Formula & Space group & Theory & Result \\
\hline
Rh6ScGe4 & P-6m2, hexagonal & r2SCAN & mean Bader basin volume (Sc) 11.7 Å³; mean Bader basin volume (Rh) 16.8 Å³; mean Bader basin volume (Ge) 13.3 Å³ \\
C8H10N2O4 & P-1, triclinic & r2SCAN+rVV10 & mean Bader basin volume (C) 8.3 Å³; mean Bader basin volume (H) 4.2 Å³; mean Bader basin volume (O) 16.3 Å³; mean Bader basin volume (N) 14.9 Å³ \\
RuLa3Ba & Pmmm, orthorhombic & r2SCAN & mean Bader basin volume (Ba) 43.9 Å³; mean Bader basin volume (La) 41.3 Å³; mean Bader basin volume (Ru) 34.1 Å³ \\
IrEu4 & I41/amd, tetragonal & r2SCAN & mean Bader basin volume (Eu) 33.2 Å³; mean Bader basin volume (Ir) 40.4 Å³ \\
Rb2Pb2PaS6 & C2/m & r2SCAN+rVV10 & mean Bader basin volume (Rb) 28.7 Å³; mean Bader basin volume (Pb) 23.5 Å³; mean Bader basin volume (Pa) 18.8 Å³; mean Bader basin volume (S) 33.0 Å³ \\
Pt6Sc2B & R-3m, rhombohedral & r2SCAN & mean Bader basin volume (Sc) 9.7 Å³; mean Bader basin volume (Pt) 18.8 Å³; mean Bader basin volume (B) 5.1 Å³ \\
Rh5NiCr2 & I4/mmm, tetragonal & r2SCAN & mean Bader basin volume (Cr) 9.7 Å³; mean Bader basin volume (Ni) 11.4 Å³; mean Bader basin volume (Rh) 15.1 Å³ \\
HfSc2Ca3As6 & C2/m, monoclinic & r2SCAN & mean Bader basin volume (Ca) 13.8 Å³; mean Bader basin volume (Sc) 11.3 Å³; mean Bader basin volume (Hf) 14.3 Å³; mean Bader basin volume (As) 33.2 Å³ \\